Crystal	Space group	System	experiment	Functional	Remark	E_f [eV/atom]
Sr4Te3	R-3m	-	-	GGA-PBEsol	-	-1.45
CrRh3	P-6m2	-	-	MACE-MPA-0 (machine-learned potential)	-	-0.04
LuSbI6	C2	-	-	optB88-vdW	doubtful: it includes the strain energy of another functional's geometry	-1.28
Zr2CoGa	P21/m	-	-	GGA-PBEsol	-	-0.49
CsHgFCl2	P21/m	-	-	DFT-LDA	doubtful: it includes the strain energy of another functional's geometry	-1.66
PtBiSe	P213	-	-	r2SCAN+SOC	doubtful: it includes the strain energy of another functional's geometry	-0.32
Nb3TiC2Ge2	P3m1	-	-	r2SCAN+SOC	doubtful: it includes the strain energy of another functional's geometry	-0.69
Sn4Se5	I4/m	-	-	r2SCAN meta-GGA	-	-0.38
ZnHg5Te6	P31m	-	-	HSE06 hybrid DFT	doubtful: it includes the strain energy of another functional's geometry	-0.32
Zr2Sn2FeCo	P4212	-	-	GGA-PBEsol	-	-0.43
Sc2ZrNiCu2AlGa2	Amm2	-	-	r2SCAN meta-GGA	-	-0.58
Nb2SnTe6	C2/m	-	-	HSE06 hybrid DFT	doubtful: it includes the strain energy of another functional's geometry	-0.40
Cd2ZnHg3S3Se3	Cm	-	-	r2SCAN meta-GGA	-	-0.49
FeMn2Co3Pt4	Amm2	-	-	PET-OMat-S (machine-learned potential)	-	-0.09
HfTa3Mn2Au18	I4mm	-	-	PET-OMat-S (machine-learned potential)	-	0.06
Ti7Fe6	R-3m	-	-	SevenNet-0 (machine-learned potential)	-	-0.33
Ga2Al3As2Sb3	R3m	-	-	TPSS	doubtful: it includes the strain energy of another functional's geometry	-0.20
Mg2Pd2Ga3	C2/m	-	-	MACE-MPA-0 (machine-learned potential)	-	-0.54
SnPt3Te8	P-3m1	-	-	GGA-PBEsol	-	-0.35
CoRu3Cu2Al6	I4mm	-	-	mBEEF	doubtful: it includes the strain energy of another functional's geometry	-0.69
Co2PdNi	P-6m2	-	-	r2SCAN meta-GGA	-	0.09
V3S2	I4/mmm	sheet, 1 layer	-	r2SCAN+D3(BJ)	-	-0.79
Cs2InBr5	I4mm	-	-	TPSS	doubtful: it includes the strain energy of another functional's geometry	-1.47
SrCaAu3Ag	C2	-	-	TM	doubtful: it includes the strain energy of another functional's geometry	-0.44
In3GaAl2N6	C2	-	-	HSE06 hybrid DFT	-	-0.50
Mg4CdTe5	R3m	-	-	HSE06 hybrid DFT	-	-0.94
CdHg2Zn2S5	Cm	-	-	r2SCAN meta-GGA	-	-0.61
Y5Nb2O12	C2/m	-	-	MACE-MPA-0 (machine-learned potential)	-	-3.42
Ti4Ir3	R-3	-	-	r2SCAN meta-GGA	-	-0.85
α-NiMoO4	C2/m	-	formation enthalpy -251.3 kcal/mol, or -1.816 eV/atom (298 K)	BEEF-vdW	doubtful: it includes the strain energy of another functional's geometry	-1.59
Hf2PSe2	R-3m	-	-	rVV10	-	-1.24
Ni7Ru	P-6m2	-	-	MACE-MPA-0 (machine-learned potential)	-	0.07